Simulation summary

LiPd3H4 (Pbam); r2SCAN; theoretical density 7.74 g/cm^3; cohesive energy 3.12 eV atom⁻¹; electronic DOS g(EF) 0.158 per eV per atom
MgBeSiO4 (R3); r2SCAN; theoretical density 2.85 g/cm^3; ΔE vs. competing phases 27 meV/atom; cohesive energy 6.08 eV atom⁻¹
Ni2In2O7 (Fd-3m); r²SCAN+U; theoretical density 6.90 g/cm^3; ΔE vs. competing phases 44 meV/atom
LaNpO4 (P4/mmm); r²SCAN+U; theoretical density 8.85 g/cm^3; ΔE vs. competing phases 74 meV/atom
Sc4Te4Se (C2/m); r²SCAN+rVV10; theoretical density 5.44 g/cm^3; ΔE vs. competing phases 34 meV/atom; cohesive energy 4.78 eV atom⁻¹; electronic DOS g(EF) 0.44 per eV per atom
L10 NiPd; r2SCAN; theoretical density 10.62 g/cm^3; ΔE vs. competing phases 51 meV/atom; cohesive energy 4.33 eV atom⁻¹; electronic DOS g(EF) 1.29 per eV per atom
CeTa3S6 (P-62m); r2SCAN; theoretical density 7.01 g/cm^3; cohesive energy 6.12 eV atom⁻¹
SrAuHg4 (P-6); r2SCAN; theoretical density 11.86 g/cm^3; ΔE vs. competing phases 52 meV/atom; cohesive energy 1.50 eV atom⁻¹; electronic DOS g(EF) 0.50 per eV per atom
Rb2Mg3Te4 (Ibam); r²SCAN+rVV10; theoretical density 3.92 g/cm^3; ΔE vs. competing phases -32 meV/atom; cohesive energy 3.08 eV atom⁻¹
Mg2CuAl3 (P6_3/mmc); PBEsol; theoretical density 3.17 g/cm^3; ΔE vs. competing phases 25 meV/atom; electronic DOS g(EF) 0.35 per eV per atom
L10 PdZn (P4/mmm); r2SCAN; theoretical density 10.25 g/cm^3; cohesive energy 3.38 eV atom⁻¹; electronic DOS g(EF) 0.204 per eV per atom
Na5LiAl2F12 (R-3); r2SCAN; theoretical density 3.01 g/cm^3; cohesive energy 4.64 eV atom⁻¹
Lu5Pb3Ge (C2/m); r2SCAN; theoretical density 10.96 g/cm^3; ΔE vs. competing phases 2 meV/atom; cohesive energy 4.44 eV atom⁻¹; electronic DOS g(EF) 0.32 per eV per atom
Hg4As6O11 (C2/c); r²SCAN+rVV10; theoretical density 6.18 g/cm^3; ΔE vs. competing phases 61 meV/atom; cohesive energy 3.52 eV atom⁻¹
CuAuBe2 (Fm-3m); r2SCAN; theoretical density 10.34 g/cm^3; ΔE vs. competing phases 15 meV/atom; cohesive energy 3.86 eV atom⁻¹; electronic DOS g(EF) 0.23 per eV per atom
In3AlTi2Se10 (Cm); r²SCAN+rVV10; theoretical density 5.29 g/cm^3; ΔE vs. competing phases 65 meV/atom; cohesive energy 3.93 eV atom⁻¹